First-principles data

In3AlSb2As2 in Amm2 / r2SCAN meta-GGA / mixing enthalpy with respect to Amm2 In3AlSb4 and Amm2 In3AlAs4 29.52 meV per atom